rev-vdW-DF2 predicts that SiH4 adsorbed on Si-terminated tetragonal MoSi2(112) precovered with 2.4 (CH3)3CN per nm² (1.65 nm² cell) has a d_Si–H of the adsorbed species of 1.49 Å.
rev-vdW-DF2 gives SiH$_{4}$ on NbSi$_{2}$(10$\bar{1}$2) with Si termination and an Cl precoverage of 9.1 per nm² (lateral cell area: 1.53 nm²) (remark: the surface itself rearranges; an adsorbed state may be short-lived; the layer has a lower arrangement that the search missed; the search may have missed a lower arrangement of the layer; may include a further rebuilding of the surface) a d_Si–H of the adsorbed species of 1.49 Å.
rev-vdW-DF2 gives Si$_{3}$H$_{8}$ on silicon-terminated CoSi$_{2}$(111) with a pre-existing 1,4-diisopropyl-1,4-diazabutadiene (iPr-DAD) coverage of 0.7 per nm² (1.49 nm² cell, iPr-dad: 1,4-diisopropyl-1,4-diazabutadiene) a d_Si–H of the adsorbed species of 1.50 Å and a length of the Si–Si bond in the adsorbed state of 2.35 Å.
rev-vdW-DF2 gives SiH3Cl adsorbed on Si-terminated TaSi2(10-12) precovered with 3.9 N(CH3)2 per nm² (1.53 nm² cell) (remark: a pose with a barely broken bond is lower; an adsorbed state may be short-lived) a d_Si–H of the adsorbed species of 1.49 Å and a d_Si–Cl of the adsorbed species of 2.08 Å.